Simulation summary

Within ωB97X-D3(BJ), gaseous GeCl3(O2CH) (name: trichloro(formato)germane) is found to have a Ge-Cl distance (center to ligand) of 2.106 Å, a shortest Ge-O distance (center to ligand) of 1.795 Å, a longest Ge-O distance (center to ligand) of 2.860 Å, a smallest Cl-Ge-Cl angle of 109 degrees, a largest Cl-Ge-Cl angle of 112 degrees and a smallest Cl-Ge-O angle of 84 degrees.
the aqueous cleavage of the Si-O bond of SiF3-OSi(CH3)3 (a cluster model of a silylated oxide or low-k film) by water (helped by H3PO4) (with 3 extra explicit water molecules and 1 M etchant, via an associative route) was studied in ωB97M-V/SMD//B3LYP-D4 (remark: this method missed its lab check; in ωB97M-V/SMD it lies below a neighboring minimum, so is no barrier from that side), where its Gibbs energy of the second transition state relative to the separated reactants (H transfer, 25 °C) equals 25.6 kJ/mol.
An O atom (bonded to 2 In and 1 Zn; to 2 In and 2 Zn without the defect; 3.18 Å from the defect) at an O vacancy (charge +2; the missing O was bonded to 2 In and 1 Zn; nearest metals Zn at 2.0 Å, In at 2.0 Å, In at 2.6 Å, Ga at 3.1 Å and Ga at 3.2 Å) in amorphous InGaZnO4 quenched at 270 K/ps was studied in r2SCAN meta-GGA (remark: not checked against measurements; a learned potential made the glass; without the cell's charged background, about 0.2 eV higher per unit of positive charge; with the core hole its sign may differ), where its initial-state O 1s binding-energy shift (relative to its element's mean in the defect-free film) equals -0.53 eV and its initial-state O 1s binding-energy shift (relative to the same atom without the defect) equals -0.27 eV.
one C atom replacing one Al atom 5.8 Å under the Al-terminated (100) face of RuAl (off-site relaxation of C) was studied in r2SCAN+rVV10 on rescaled rev-vdW-DF2 geometries (remark: the same calculation in rev-vdW-DF2 missed its lab check on pure metals), where its substitution energy (C taken from gaseous CH4 minus 2 H2, Al returned to solid Al) equals 5.26 eV.